Calculated properties

MnFe2Co9 [P4/mmm, no. 123] was studied in SevenNet-l3i5 (machine-learned potential), where its shear modulus (Hill average) equals 84.86 GPa, its Young's modulus (Hill average) equals 225.6 GPa, its elastic constant C11 equals 329.4 GPa, its elastic constant C12 equals 102.0 GPa, its elastic constant C13 equals 209.8 GPa and its elastic constant C33 equals 324.8 GPa.
The (110) surface of Ta3In [P4/mmm] (7.2 Å film) was studied in DFT (PBEsol), where its work function equals 4.8 eV.
Neutral Mo_{W} (next to 6 Ag, 2 Ir and 4 W) in WMoIrAg [Pmm2, no. 25] (periodic cell with 32 atoms) was studied in BEEF-vdW, where its density of states within about 0.4 eV of the Fermi level equals 0.759 states/eV per atom.
Within rev-vdW-DF2, Hf2TiVTe8 [C2/m, no. 12] is found to have a formation energy of -0.6 eV per atom.
WPt3(001) [Pmmn, no. 59] (9.7 Å slab) was studied in EAM (force field), where its surface energy equals 2.0 J/m².
Neutral V_{Pd} (site 1 of 4) in Ta2Pd9Au [P4/mmm, no. 123] (periodic cell with 24 atoms) was studied in DFT (r2SCAN), where its mean outward shift of the defect site's first shell of neighbours equals -0.010 Å and its largest shift of a host atom equals 0.024 Å.
Within DFT (r2SCAN), PdFeOTe(100) [P4/nmm, no. 129] (7.7 Å slab) (remark: doubtful: it includes the strain energy of another functional's geometry) is found to have a surface energy of 0.7 J/m².
Within DFT (PBEsol), neutral Ni_{Al} in Hf4NiAl [P4/mcc, no. 124] (periodic cell with 24 atoms) is found to have a density of states within about 0.4 eV of the Fermi level of 1.256 states/eV per atom.
Hf substituting for Sc (next to 6 Cl) in Sc7BCl12 [R-3] (1 in 14) was studied in DFT (r2SCAN), where its lattice constant a equals 13.11 Å, its lattice constant c equals 8.777 Å, its mean distance from the doped site to its 6 nearest neighbours equals 2.552 Å and its change in volume per atom equals -0.772 %.
α-LiBi(110) (16.5 Å slab) was studied in optB86b-vdW, where its work function equals 3.9 eV.
Within hybrid DFT (HSE06), the (110) surface of Mn2NiAl3 [P4/mmm] (7.8 Å film) is found to have a net magnetic moment of 1.2 μB per atom.
Zr4Ta3Nb4VN4 [I4mm, no. 107] was studied in DFT (PBEsol), where its formation energy equals -0.9 eV per atom.
The (010) surface of monoclinic Cu2SiS3 [Cc] (16.6 Å film) was studied in DFT (PBEsol), where its mean distance to the nearest neighbour equals 2.164 Å, its distance between the film's outermost nuclei equals 15.29 Å and its shortest distance between two atoms equals 2.091 Å.
Within DFT (r2SCAN), TiWPt2Si4 [P4/mmm] is found to have a density of states within about 0.4 eV of the Fermi level of 0.446 states/eV per atom.
Within vdW-DF3-opt2, the (001) surface of TaW5Mo6 [Immm] (20.1 Å film) is found to have a work function of 4.9 eV.
Within hybrid DFT (HSE06), ZrSnO4 [I-4m2] is found to have a computed band gap of 5.0 eV.
Within hybrid DFT (HSE06), Ca2SnTe3 [Immm] is found to have a bulk modulus of 41 GPa.
Within DFT (r2SCAN), the (100) surface of In5P2AsSb2 [Imm2] (8.7 Å film) is found to have a surface energy of 0.5 J/m².
Within DFT (r2SCAN), Bi_{Ag} (site 1 of 2) in 4H hexagonal Ag (1 out of 48) is found to have a density of states within about 0.4 eV of the Fermi level of 0.257 states/eV per atom.
Within rMS-RPBEl, CoNiTe4 [C2/m] (remark: doubtful: it includes the strain energy of another functional's geometry) is found to have a formation energy of -0.3 eV per atom.
S_{I} in a sheet of SrHI (1 out of 8) was studied in hybrid DFT (HSE06), where its computed widest gap near the Fermi level equals 3.261 eV, its computed gap between filled and empty levels equals 1.625 eV and its net spin moment of the cell equals 1 μB.
Ir_{Co} (site 2 of 4) in Co4Si5 [P21/m, no. 11] (1 out of 16) was studied in DFT (r2SCAN), where its density of states within about 0.4 eV of the Fermi level equals 0.299 states/eV per atom.
Within PET-OMat-S (machine-learned potential), a neutral Y-on-Al antisite (12-fold site) in YMn4Al8 [I4/mmm] (26-atom cell, from the pure elements) is found to have a formation energy of 2.5 eV.
In_{Hf} (site 2 of 4) in Hf4SnS3Se7 [P3m1, no. 156] (1 out of 12) was studied in r2SCAN+D3(BJ), where its computed gap between filled and empty levels equals 0.000 eV.
A (10-10)-oriented film of GdPt2In (approximately 8 Å thick, with Dy on the outermost Gd sites) was studied in DFT (PBEsol), where its computed band gap equals 0.0 eV.
As measured, undoped MgTiO3 (geikielite, R-3) has a band gap of 3.7 eV. Within hybrid DFT (HSE06), Sr_{Mg} in geikielite (MgTiO3) (1 out of 14) is found to have a computed widest gap near the Fermi level of 5.258 eV and a computed gap between filled and empty levels of 5.258 eV.
Ba2Na2SeSF2 [Imma, no. 74] was studied in hybrid DFT (HSE06), where its formation energy equals -2.5 eV per atom.
Cu_{Cd} in ordered Cd0.25Zn0.75S0.5Se0.5 [Cm, no. 8] (1 out of 4) was studied in hybrid DFT (HSE06) (remark: doubtful: a missing or small moment may come from starting with too little spin, or none), where its computed gap between filled and empty levels equals 0.000 eV.
Within DFT (r2SCAN), La4Al3GaO12 [P-1] is found to have a formation energy of -3.5 eV per atom.
Neutral V_{Ni} in Ir3NiSi2 [P-4m2, no. 115] (24-atom supercell, referenced to the pure elements) was studied in r2SCAN-L (remark: doubtful: it includes the strain energy of another functional's geometry), where its formation energy equals 1.4 eV.
Within DFT (PBEsol), a (110)-oriented film of Co2AlSi (film thickness ~8 Å, plane indexed on the ordered lattice) is found to have a work function of 5.0 eV.
Within DFT (LDA), the (100) surface of Mg2Zn3Te5 [I-4m2] (8.8 Å film) is found to have an electron affinity of 3.6 eV.